{"formula": "rhombohedral Ru-Pt compound Ru6Pt (11-20) surface", "sg": "R-3m, #166", "case": "6.7 Å slab", "xc": "GGA-PBEsol", "density of states within about 0.2 eV of the Fermi level [states/eV per atom]": 1.328}
{"formula": "orthorhombic GeSi8C", "sg": "Imm2, #44", "case": "neutral Si vacancy defect (Vac_Si) (site 2 of 8), 50-atom cell, chemical potentials of the pure elements", "xc": "r²SCAN", "formation energy [eV]": 2.0}
{"formula": "monoclinic YbH2O2Cl", "sg": "P2_1/m, #11", "xc": "r²SCAN", "density of states within about 0.4 eV of the Fermi level [states/eV per atom]": 2.018}
{"formula": "monoclinic Ba2AlTe4 (barium aluminum telluride)", "sg": "P2_1/m, #11", "case": "neutral Ba vacancy defect (Vac_Ba) (9-fold site), 28-atom simulation cell", "xc": "HISS", "remark": "doubtful", "density of states within about 0.4 eV of the Fermi level [states/eV per atom]": 0.005}
{"formula": "orthorhombic Cu3SbS4", "sg": "Pmn2_1, #31", "case": "Sb-site In (In_Sb), site fraction 1/4", "xc": "r²SCAN", "substitution energy [eV]": -1.4}
{"formula": "rhombohedral SrCr4Se8 (strontium chromium selenide)", "sg": "R-3m, #166", "case": "Cr-site vanadium (site 1 of 2), site fraction 1/8", "xc": "GGA-PBEsol", "lattice constant a [Å]": 7.034, "lattice constant c [Å]": 21.94, "mean distance from the doped site to its 6 nearest neighbours [Å]": 2.478, "change in volume per atom [%]": -0.344}
{"formula": "orthorhombic Cd5ZnSe5Te", "sg": "Pmm2, #25", "case": "Cd-site Ga (Ga_Cd) (site 5 of 5), site fraction 1/10", "xc": "WC", "remark": "doubtful", "net spin moment of the cell [μB]": 0.157, "largest spin moment on one atom [μB]": 0.041}
{"formula": "OsRuP4", "sg": "P2/m", "xc": "LDA", "calculated widest gap near the Fermi level [eV]": 0.590, "calculated gap between filled and empty levels [eV]": 0.590}